DFT results

Within DFT-PBEsol, diffusion of Ti along the (11-24)[1-100] symmetric tilt GB in hcp Ru (remark: the same calculation in r2SCAN missed its lab check) is found to have a migration barrier of the Ti_Ru–V_Ru complex in the [1-100] direction of 2.32 eV, a migration barrier of the Ti_Ru–V_Ru complex in the [22-4-3] direction of 2.35 eV, an E_m(Ti_i) along [1-100], interstitial or interstitialcy of 1.86 eV and an E_m(Ti_i) along [22-4-3], interstitial or interstitialcy of 1.64 eV.